Calculations on Be2Ti (space group Fd-3m) (at 9 GPa) with SevenNet-l3i5 (machine-learned potential) yield a Voigt–Reuss–Hill shear modulus of 80.71 GPa, a Young's modulus (Voigt–Reuss–Hill average) of 207.4 GPa, an elastic tensor component C11 of 251.6 GPa, an elastic tensor component C12 of 114.8 GPa and an elastic tensor component C44 of 90.16 GPa.
Calculations on Sr₂HfTiO₆ (space group Amm2) with SevenNet-l3i5 (machine-learned potential) yield a Voigt–Reuss–Hill shear modulus of 74.80 GPa, a Young's modulus (Voigt–Reuss–Hill average) of 189.5 GPa, a Poisson's ratio (Voigt–Reuss–Hill average) of 0.267, a longitudinal acoustic velocity (polycrystalline average) of 6.188 km/s, a speed of sound (shear waves, polycrystal) of 3.489 km/s and a Debye temperature from elastic constants of 485.9 K.
With PET-OMAD-S (machine-learned potential), we obtain for HgGeNAs (space group P3m1) a Voigt–Reuss–Hill shear modulus of 29.34 GPa, a Young's modulus (Voigt–Reuss–Hill average) of 77.25 GPa, an elastic tensor component C11 of 116.2 GPa, an elastic tensor component C12 of 52.63 GPa, an elastic tensor component C13 of 34.29 GPa and an elastic tensor component C33 of 157.3 GPa.
Calculations on AlPb₂TaO₆ (space group Amm2) with SevenNet-l3i5 (machine-learned potential) yield a Voigt–Reuss–Hill shear modulus of 95.13 GPa, a Young's modulus (Voigt–Reuss–Hill average) of 240.8 GPa, a Poisson's ratio (Voigt–Reuss–Hill average) of 0.265, a longitudinal acoustic velocity (polycrystalline average) of 5.607 km/s, a speed of sound (shear waves, polycrystal) of 3.169 km/s and a Debye temperature from elastic constants of 451.0 K.
With SevenNet-0 (machine-learned potential), we obtain for CdTiO2S (space group P4/mmm) a Voigt–Reuss–Hill shear modulus of 73.97 GPa, a Young's modulus (Voigt–Reuss–Hill average) of 189.9 GPa, an elastic tensor component C11 of 394.4 GPa, an elastic tensor component C12 of 110.3 GPa, an elastic tensor component C13 of 53.03 GPa and an elastic tensor component C33 of 192.5 GPa.
Calculations on h-ScN (space group P6₃/mmc) with PBEsol yield a Voigt–Reuss–Hill shear modulus of 70.96 GPa, a Young's modulus (Voigt–Reuss–Hill average) of 187.1 GPa and a Poisson's ratio (Voigt–Reuss–Hill average) of 0.318.
Calculations on HfSi₂C₃ (space group P3m1) with PET-OMat-S (machine-learned potential) yield a Voigt–Reuss–Hill shear modulus of 74.42 GPa, a Young's modulus (Voigt–Reuss–Hill average) of 195.2 GPa, an elastic tensor component C11 of 334.7 GPa, an elastic tensor component C12 of 92.26 GPa, an elastic tensor component C13 of 72.33 GPa and an elastic tensor component C33 of 411.6 GPa.
Calculations on GeSi5N8 (space group R-3m) with PET-OMat-S (machine-learned potential) yield a Voigt–Reuss–Hill shear modulus of 230.6 GPa, a Young's modulus (Voigt–Reuss–Hill average) of 539.5 GPa, an elastic tensor component C11 of 619.2 GPa, an elastic tensor component C12 of 122.5 GPa, an elastic tensor component C13 of 71.89 GPa and an elastic tensor component C33 of 679.1 GPa.